Simulation summary

| Formula | System | Method | Remark | per-atom permeation barrier relative to gaseous Cl2 [eV] |
|---|---|---|---|---|
| added chlorine atom in amorphous Ir45Ta55 | not ZPE-corrected, mean across cells | RPBE on rescaled r²SCAN geometries | not checked against measurements; an unconverged hop may be higher; for H in metallic glasses such barriers are mostly above the measured ones; a learned potential made the glass | 3.67 |